DFT results

Compound; Space group; Case; Method; Remark; me* [m0]
chalcopyrite copper aluminum selenide; -; -; PBEsol; -; 0.11
Ac2H2ClFI2; R3m; periodic 1/1 multilayer; rVV10; -; 0.79
zirconium orthogermanate; Cmmm; -; r2SCAN; -; 0.40
HfZrSSe3; Pm; -; LAK; doubtful; 0.58